First-principles data

When intermetallic Co5Au [Cmmm, orthorhombic] is calculated with DFT-r2SCAN, the density of states within about 0.2 eV of the Fermi level is 0.698 states/eV per atom, the spin polarisation near the Fermi level is -66.16 % and the largest spin moment on one atom is 1.952 μB.
When Y3Ru2Zn4 [C2/m] (+1% biaxial strain in the (001) plane) is calculated with optB88-vdW, the density of states within about 0.2 eV of the Fermi level is 0.606 states/eV per atom.
We ran DFT-HSE06 on tantalum mercury nitride (Ta3HgN) [Cmcm, orthorhombic] (in the Ta3ZnN lattice) and found that its density of states within about 0.2 eV of the Fermi level is 0.330 states/eV per atom.
We ran DFT-r2SCAN on Sr2InBi5 [Cmmm] and found that its density of states within about 0.2 eV of the Fermi level is 0.586 states/eV per atom.